Computed values

DFT-r2SCAN predicts that ZnIn6Al2GeN10 (P1) has a density of 6.25 g/cc, an energy relative to the most stable decomposition products of 43 meV per atom and a cohesive energy of 4.15 eV atom⁻¹.